First-principles data

Q: What does MACE-MPA-0 (machine-learned potential) give for Hg4Zn4Se5S3 in P1?
A: The compression modulus is 51 GPa.